Within GGA-PBEsol, the point defect $\mathrm{Sb_{Ta}}$ in TiTaO$_4$ (Cmmm, no. 65) (in-plane biaxial strain of -1%, (100)-oriented ({110} in the tetragonal setting), 1 of 4 sites doped) (remark: doubtful) is found to have a substitution energy E$_{sub}$ of 4.28 eV.